- Ba2 O6 V1 W1 (space group Fm-3m): r2SCAN+U formation energy -2.86 eV/atom
- In3 Na2 Sc1 Te6 (space group P-3m1): r2SCAN+rVV10 formation energy -0.84 eV/atom
- AlNb3O6 (space group P6322): HSE06 formation energy -2.58 eV/atom
- Au3 Bi4 La3 (space group I-43d): r2SCAN+rVV10 formation energy -0.95 eV/atom
- N8 Sn3 Ta1 Zn4 (space group Cm): r²SCAN formation energy -0.22 eV/atom
- alpha-B2O3 (space group P3121): r²SCAN formation energy -2.54 eV/atom [measured: formation enthalpy = -1272 kJ/mol (hexagonal)]
- Ba1 O9 Pb1 Si3 Sr1 (space group P-1): r²SCAN formation energy -2.95 eV/atom
- CuTa4Se8 (space group F-43m): r2SCAN+rVV10 formation energy -0.81 eV/atom
- Ge3 Ni5 (space group P-62m): r²SCAN formation energy -0.23 eV/atom
- PtBi2 (space group P31m): rev-vdW-DF2 formation energy -0.20 eV/atom
- Ba4 Hg1 Si1 (space group P21/m): r²SCAN formation energy -0.41 eV/atom
- 2H-CuAlO2: HSE06 formation energy -2.19 eV/atom
- Cr12 Cs5 Ni8 O48 Tl3 (space group R3): r2SCAN+U formation energy -1.69 eV/atom
- SrLaMoTcO6 (space group Pc): r2SCAN+U formation energy -2.74 eV/atom
- Be1 Te2 Zn1 (space group P3m1): r²SCAN formation energy -0.49 eV/atom
- Ga4 O16 Pd5 (space group C2/m): r²SCAN formation energy -1.08 eV/atom